{"formula": "Ru₅Rh₃Co₄", "sg": "P3m1, trigonal", "case": "nickel-on-cobalt substitution (Ni(Co)) (next to 6 Co, 3 Rh and 3 Ru), 25% Ni doping", "xc": "PBEsol+DMFT", "largest local d moment surviving at long times in the paramagnet [μB]": 0.940, "max. d-shell μ_inst [μB]": 1.696}
{"formula": "HfCr₃Ge₂", "sg": "P6₃/mmc, hexagonal", "xc": "PBEsol+DMFT", "largest local d moment surviving at long times in the paramagnet [μB]": 1.097, "max. d-shell μ_inst [μB]": 2.255}
{"formula": "VSn₂", "sg": "P6₄22, hexagonal", "case": "(0001) surface, thickness t = 12.1 Å", "xc": "PBEsol+DMFT", "largest local d moment surviving at long times in the paramagnet [μB]": 2.918, "max. d-shell μ_inst [μB]": 3.256}
{"formula": "TiNiP", "sg": "Pnma", "case": "(001) surface, 6.9 Å film", "xc": "PBEsol+DMFT", "largest local d moment surviving at long times in the paramagnet [μB]": 0.618, "max. d-shell μ_inst [μB]": 1.714, "mass enhancement m*/m": 1.478}